DFT results

Q: What does RPBE give for a neutral H interstitial in GaP (R-3m) (28-atom cell, Ga-rich) (remark: doubtful: it includes the strain energy of another functional's geometry)?
A: The ΔEf is 1.98 eV.